DFT (r2SCAN) gives a Ga atom (bonded to 4 O; 2.47 Å from the defect) at interstitial H (charge -1; as a hydroxyl; nearest metals Ga at 2.5 Å, Ga at 2.6 Å, Zn at 2.6 Å, In at 2.7 Å and Ga at 2.8 Å) in amorphous InGaZnO4 quenched at 270 K/ps (remark: such values missed their lab check; a learned potential made the glass; it may ionize in a larger cell; metals trap two of the electrons, and in HSE06 such forms are almost never as stable as charge +1; includes a lasting rearrangement of the glass) a ⁷¹Ga quadrupole coupling C_Q (eQV_zz/h) of -12.8 MHz and an asymmetry parameter of the nuclear quadrupole interaction of 0.33.